rhombohedral KLi2Sb (R3m, rhombohedral) by SCAN (remark: doubtful) => harmonic average of the effective mass of holes over crystal directions 0.435 mₑ